DFT results

## zinc blende gallium monophosphide (space group F-43m), platinum substituting for gallium
r2SCAN results
remark: this charge state isn't settled
nearest-neighbor Pt-P distance (charge state -1): 2.31 Å
off-center displacement of Pt (charge state -1): 0.15 Å